r2SCAN+rVV10 gives a neutral H interstitial in Co3Se4O10Cl2 (space group C2/m) (38-atom cell, from the pure elements) (remark: doubtful: it includes the strain energy of another functional's geometry) a formation energy of 0.1 eV.